First-principles data

Within DFT-r2SCAN, an O atom (bonded to 1 Ga and 2 Zn at 1.80 to 1.94 Å) in amorphous InGaZnO4 of low density (5.24 g/cm³) (defect-free, quenched sample 8) (remark: such values missed their lab check; a learned potential made the glass) is found to have an oxygen-17 quadrupolar coupling C_Q of 4.80 MHz and an EFG asymmetry parameter η of 0.27.